Computed values

alpha-KrF$_2$ (I4/mmm), 1 GPa
functional: r2SCAN+D3(BJ)
remark: doubtful
directionally averaged hole effective mass (harmonic mean): 2.967 mₑ

cuprite (Cu$_2$O), [110], [001] shear strain component = +6.75%
functional: BEEF-vdW
directionally averaged hole effective mass (harmonic mean): 0.577 mₑ
energy relative to the unstrained structure: 1.985 meV/atom
shear stress: 0.716 GPa
experimental value: unstrained Cu2O (Pn-3m): hole mass 0.58 m_e (cyclotron resonance)

CH7N7O4 (Pc), at 1 GPa
functional: LDA
remark: doubtful
directionally averaged hole effective mass (harmonic mean): 4.260 mₑ

TaI$_3$Br (C2/m)
functional: rVV10
remark: doubtful
directionally averaged hole effective mass (harmonic mean): 0.718 mₑ

PtN2 (Pa-3), -1.5% biaxial strain in the (111) plane, other dimensions held
functional: r2SCAN+rVV10
directionally averaged hole effective mass (harmonic mean): 0.280 mₑ
energy relative to the unstrained structure: 10.58 meV/atom
mean biaxial stress (tension positive): -12.28 GPa

C$_{16}$H$_{10}$ZnN$_4$O$_2$ (P$\bar{1}$), uniaxially strained by -1.2% along [100]
functional: rVV10
remark: doubtful: the cell isn't fully relaxed
directionally averaged hole effective mass (harmonic mean): 2.526 mₑ
energy relative to the unstrained structure: 0.046 meV/atom
uniaxial tensile stress (negative in compression): -0.074 GPa

HfWO$_5$ (Pm), +2% (001) biaxial strain, out-of-plane dimension fixed
functional: PBEsol
directionally averaged hole effective mass (harmonic mean): 2.351 mₑ
energy relative to the unstrained structure: 13.37 meV/atom
mean biaxial stress (tension positive): 8.459 GPa

K$_3$BSb$_2$ (C2/c), constrained to the K$_3$BAs$_2$ lattice
functional: rSCAN
directionally averaged hole effective mass (harmonic mean): 0.618 mₑ